Formula; Symmetry; Case; Theory; Calculated band-gap energy [eV]; experiment
trigonal Zn4SSeTe2; #156; -; HSE06@PBE; 1.15; -
hexagonal AlRu3HfN3; #187; fixed HfTi3AlN3 cell; optB88-vdW; 0.00; -
M'-TaLuO4; -; ε_[010] = +2%, uniaxial; PBE; 4.14; -
orthorhombic V2NbTaN4; #25; +2% isotropic strain within the (001) plane; PW91; 0.00; -
tetragonal In2PAs; #115; -; GW (G₀W₀@PBE); 0.60; -
wurtzite AlN; -; ε_[11-20] = +2.4%, uniaxial; HSE06@PBE; 5.35; unstrained AlN (wurtzite, P63mc): band gap = 6.2 eV (300 K, direct)
tetragonal AlInSb2; #115; -2.25% isotropic strain within the (001) plane; PBEsol; 0.59; -
InAl2As3; P3m1; on the lattice of GaAl2As3; GLLB-SC; 1.83; -
Si2GeSn; Cm; +1% uniaxial strain along [100]; r²SCAN; 0.00; -
monoclinic MoTi4W3Si8; #6; +0.8% isotropic strain within the (010) plane; LAK; 0.00; -
rhombohedral Zn3Mg5O8; #160; -; r²SCAN; 3.10; -
hexagonal MoWTe4; #187; -; GW (G₀W₀@PBE); 1.05; -
monoclinic TiHfY2O7; #8; -3% biaxial strain in (010), no Poisson relaxation; HSE03; 5.62; -
tetragonal CdIn2; #139; fixed Hg2Cd cell; PBEsol; 0.00; -
Al3SbAs2O12; C2; -; r²SCAN; 4.03; -
NaSi2N3; Cmc21; +3.38% shear strain between [100] and [001]; r²SCAN; 4.80; -